DFT results

* La2AuIn8 [P4/mmm], Sr substituting for La, 1 in 8: HSE substitutional energy 1.01 eV
* (010)-oriented TbSeO₃Cl surface [Pnma, #62], film 7.0 angstroms in thickness: GGA-PBEsol nearest-neighbor distance averaged over all atoms 1.961 Å, height difference between the highest and lowest nuclei in the film 6.038 Å, shortest interatomic distance d_min 1.696 Å
* SrCa2Ga2 [P4/mbm], neutral Sr vacancy, 30-atom cell, from the pure elements: PET-MAD-S 1.6 (machine-learned potential) E_f 1.28 eV
* TiCaF₆, (001) surface slab, ~8 Å thick, outermost F replaced by Cl: rev-vdW-DF2 calculated minimum direct band gap 3.279 eV
* Zn₂Y₂Ca [P4/mbm, #127]: PET-OMAD-S (machine-learned potential) E_form -0.23 eV per atom
* Au₃Pd₂La₂ [C2/m, #12]: PET-OMAD-S (machine-learned potential) Hill-averaged shear modulus GH 27.75 GPa, E_VRH 76.13 GPa, Poisson's ratio (Voigt–Reuss–Hill average) 0.371, vL (polycrystal) 3.342 km s⁻¹, transverse sound velocity vt of the polycrystalline aggregate 1.512 km s⁻¹, Debye temperature from elastic constants 183.6 K
* ZnCa₂TeO₆ [R3, #146], substitutional Sb impurity at the Ca site (site 1 of 2), sublattice concentration 1/6: HSE calculated widest DOS gap near the Fermi level EF 1.580 eV, calculated gap between the highest occupied and lowest unoccupied levels 0.000 eV
* 2H-TaSe2 [P63/mmc], Te substituting for Ta, 1 in 8: HSE06+D3(BJ) (remark: doubtful: this method may have relaxed the cell to another structure than the given one) density of states within about 0.4 eV of the Fermi energy 0.320 states/eV per atom
* CaNiSi2 [Cmcm], (001) surface, 7.8 Å film: mBEEF (remark: doubtful: it includes the strain energy of another functional's geometry) γ_surf 1.26 J/m^2
* TaNb7O12 [R3]: GGA-PBEsol E_mix (ref. Nb₂O₃ and Ta₂O₃, both R3̄) -17.74 meV per atom
* LuPd2Si [Pnma], (100) surface, 7.1 Å film: SevenNet-l3i5 (machine-learned potential) γ_surf 1.40 J/m^2
* PbSn₃Zn₂Rh₈Fe₂ [I4/mmm, #139]: HSE density of states within about 0.4 eV of the Fermi energy 0.300 states/eV per atom, spin polarisation in the vicinity of the Fermi level -32.21 %, highest spin magnetic moment among all atomic sites 3.648 μB
* CaSr₃F₈ [I4/mmm, #139], substitutional Ag impurity at the Ca site, sublattice concentration 1/4: r2SCAN+D4 net spin magnetic moment per cell 1 μB, highest spin magnetic moment among all atomic sites 0.586 μB
* Ga₂LuCeO₆ [R32, #155]: r²SCAN calculated Eg 0.98 eV
* D022 NbPd3 [I4/mmm], Ta substituting for Nb, 1 in 9: r2SCAN+SOC density of states within about 0.4 eV of the Fermi energy 0.464 states/eV per atom
* (010)-oriented SrSbS₂I surface [P2₁/m, #11], film 15.7 angstroms in thickness: HISS calculated minimum direct band gap 2.919 eV